DFT results

formula  system  functional  remark  result
HBr-adsorbed a-HfO2 (5.0 HBr/nm², initially bare surface)  reaction HBr(g) → HBr(surface, split or whole), cell area 1.20 nm²  rev-vdW-DF2//r²SCAN+rVV10  not checked against measurements; a rebuilt layer, which a real surface needn't reach; one patch of a glass that a learned potential made  average reaction energy from zero to this coverage -1.41 eV; mean energy change of the reaction on going from 2.5 nm⁻² to this coverage -0.96 eV
Br-covered Pt(111) at a coverage of 7.5 Br atoms/nm², starting from the clean surface  reaction Br(g) → Br(surface), cell area 0.80 nm²  r²SCAN+rVV10  this method missed its lab check; a rebuilt layer, which a real surface needn't reach; r2SCAN+rVV10's magnetism here may be an artefact  average reaction energy from zero to this coverage -2.62 eV
Br adsorbed on clean RuAl(110), coverage 16.0 nm⁻²  reaction Br(g) → Br(surface), cell area 1.00 nm²  RPBE//r²SCAN+rVV10  r2SCAN+rVV10 missed its lab check; a rebuilt layer, which a real surface needn't reach; r2SCAN+rVV10's magnetism here may be an artefact  average reaction energy from zero to this coverage -1.96 eV
α-cristobalite SiO2(101) with 4.9 F per nm², after replacing 2.5 O per nm² by 2 F each  reaction O(surface) + 2 HF(g) → 2 F(surface) + H2O(g), 1.63 nm² cell  r²SCAN+rVV10  not checked against measurements  average reaction energy from zero to this coverage -0.90 eV; mean energy change of the reaction on going from 1.8 nm⁻² to this coverage -1.25 eV
rearranged form of fluorinated β-Ga2O3(010), with terminal F and bridging F, after adsorbing 5.8 HF per nm²  reaction HF(g) → HF(surface, split or whole), 1.37 nm² cell  rev-vdW-DF2//r²SCAN+rVV10  not checked against measurements; a rebuilt layer, which a real surface needn't reach  average reaction energy from zero to this coverage -0.96 eV; mean energy change of the reaction on going from 4.4 nm⁻² to this coverage -0.98 eV
hydroxylated (111) surface of bixbyite In2O3 with 3.4 bridging OH groups per nm², following adsorption of 3.4 HCl per nm²  reaction HCl(g) → HCl(surface, split or whole), cell area 1.78 nm²  r²SCAN+rVV10  not checked against measurements; a rebuilt layer, which a real surface needn't reach  average reaction energy from zero to this coverage -1.75 eV; mean energy change of the reaction on going from 2.3 nm⁻² to this coverage -1.38 eV
HCl-covered rutile SnO2(110) (7.0 HCl/nm², initially bare)  reaction HCl(g) → HCl(surface, split or whole), cell area 1.29 nm²  rev-vdW-DF2//r²SCAN+rVV10  not checked against measurements; a rebuilt layer, which a real surface needn't reach; sensitive to the slab's thickness  average reaction energy from zero to this coverage -1.36 eV; mean energy change of the reaction on going from 4.7 nm⁻² to this coverage -0.43 eV
(10-10)-oriented wurtzite ZnO with 3.0 HCl/nm² adsorbed on a previously adsorbate-free surface  reaction HCl(g) → HCl(surface, split or whole), cell area 1.34 nm²  (RPA+rSE)@PBEsol//r²SCAN+rVV10  not checked against measurements  average reaction energy from zero to this coverage -2.10 eV
Cl-covered Ir(111) at a coverage of 7.9 Cl atoms/nm², starting from the clean surface  reaction 1/2 Cl2(g) → Cl(surface), cell area 0.76 nm²  rev-vdW-DF2//r²SCAN+rVV10  r2SCAN+rVV10 missed its lab check  average reaction energy from zero to this coverage -1.62 eV; mean energy change of the reaction on going from 5.2 nm⁻² to this coverage -1.52 eV
initially clean Si(100)-p(2×2) with buckled dimers after adsorption of 13.5 Cl atoms per nm²  reaction HCl(g) → Cl(surface) + 1/2 H2(g), cell area 1.18 nm²  r²SCAN+rVV10  this method missed its lab check on metals; a rebuilt layer, which a real surface needn't reach  average reaction energy from zero to this coverage -1.26 eV
rearranged form of amorphous Al2O3 with F, after adsorbing 5.4 HF per nm²  reaction HF(g) → HF(surface, split or whole), 1.11 nm² cell  RPBE//r²SCAN+rVV10  not checked against measurements; a rebuilt layer, which a real surface needn't reach; one patch of a glass that a learned potential made  average reaction energy from zero to this coverage -0.77 eV; mean energy change of the reaction on going from 3.6 nm⁻² to this coverage -0.52 eV
O adsorbed on clean NiAl(110), coverage 1.1 nm⁻²  reaction H2O(g) → O(surface) + H2(g), cell area 0.92 nm²  r²SCAN+rVV10  this method missed its lab check  average reaction energy from zero to this coverage -0.80 eV
initially bare Cu(100), after adsorbing 23.7 O per nm²  reaction 1/2 O2(g) → O(surface), 1.01 nm² cell  rev-vdW-DF2//r²SCAN+rVV10  r2SCAN+rVV10 missed its lab check; a rebuilt layer, which a real surface needn't reach; its electronic state is in doubt; r2SCAN+rVV10's magnetism here may be an artefact  average reaction energy from zero to this coverage -1.39 eV; mean energy change of the reaction on going from 15.8 nm⁻² to this coverage -1.31 eV
initially bare Au(100), after adsorbing 0.7 Br per nm²  reaction Br(g) → Br(surface), 1.34 nm² cell  rev-vdW-DF2//r²SCAN+rVV10  r2SCAN+rVV10 missed its lab check  average reaction energy from zero to this coverage -2.51 eV
rearranged hydroxylated hexagonal La2O3(0001) surface with OH groups, after substitution of Br for 0.8 OH per nm²  reaction OH(surface) + HBr(g) → Br(surface) + H2O(g), cell area 1.20 nm²  r²SCAN+rVV10  not checked against measurements  average reaction energy from zero to this coverage -1.68 eV
initially bare MgO(100), after adsorbing 11.4 HBr per nm²  reaction HBr(g) → HBr(surface, split or whole), 1.41 nm² cell  rev-vdW-DF2//r²SCAN+rVV10  not checked against measurements; a rebuilt layer, which a real surface needn't reach  average reaction energy from zero to this coverage -0.96 eV; mean energy change of the reaction on going from 8.5 nm⁻² to this coverage -0.41 eV